Simulation summary

tetragonal NiSiP2 (space group P-4m2), under biaxial strain of +1% in the (001) plane | MS2 | density of states within about 0.2 eV of the Fermi level: 0.425 states/eV per atom | mean Fermi velocity: 4.899 10⁵ m/s
tetragonal WIrNi2 (space group I4/mmm), keeping the WCoNi2 lattice | r²SCAN | density of states within about 0.2 eV of the Fermi level: 0.636 states/eV per atom | mean Fermi velocity: 4.060 10⁵ m/s | largest spin moment on one atom: 0.000 μB
orthorhombic Li7Cu (space group Cmmm), [010], [100] shear strain component = +3% | HISS | density of states within about 0.2 eV of the Fermi level: 0.366 states/eV per atom | energy relative to the unstrained cell: 0.671 meV/atom | shear stress: 0.337 GPa
tetragonal Ru2AgNiAl4 (space group P4mm) | LDA (VWN) | density of states within about 0.2 eV of the Fermi level: 0.493 states/eV per atom